Task: estimate the PBEsol ΔSCF on r2SCAN+rVV10 geometries result for a surface W atom (bonded to 10 W, and to 5 C of the adsorbate; 0.3 Å above the adsorbate-free surface's top heavy atom) beside the adsorbed product of the step C5H5* → C5H4* + H* (earlier: Cp is adsorbed alone) on bare W(110) surface (surface concentration Γ = 0.88 nm⁻²) (remark: its lab check passed, but had no case like this; the product may have lower forms).
Answer: core-level W 4f7/2 binding energy (from the Fermi level, calibrated to one measured line) 31.71 eV and core-level W 4f7/2 binding-energy shift (relative to the substrate's own line) 0.32 eV